compound & space group & system & theory & remark & E$_{surf}$ [J m⁻²] \\
\hline
HgPt$_3$ & Pm$\bar{3}$m & (111)-oriented surface, 11.6 Å thick film & r²SCAN & - & 1.1 \\
SbVO4 & I-4m2 & (100) surface, 3.9 Å film & r²SCAN & - & 0.0 \\
CaMgS$_2$ & R$\bar{3}$m & (10$\bar{1}$0)-oriented surface, 4.5 Å thick film & MACE-MPA-0 (machine-learned potential) & - & 0.7 \\
TiRuNiAl & P4mm & (110) surface, 4.3 Å film & r²SCAN & doubtful: it includes the strain energy of another functional's geometry & 2.1 \\
B2 FeTi & - & (110)-oriented surface, 12.4 Å thick film & r²SCAN & - & 2.9 \\
rutile GeO2 & P42/mnm & (001) surface, 5.8 Å film & GGA-PBE & doubtful: it includes the strain energy of another functional's geometry & 1.1 \\
CrMo$_3$N$_4$ & P$\bar{3}$m1 & (10$\bar{1}$0)-oriented surface, 9.8 Å thick film & DFT-LDA & doubtful: it includes the strain energy of another functional's geometry & 2.5 \\
AgAuCu$_2$Sn$_2$ & I4mm & (100)-oriented surface, 8.2 Å thick film & PET-MAD-S 1.6 (machine-learned potential) & - & 0.9 \\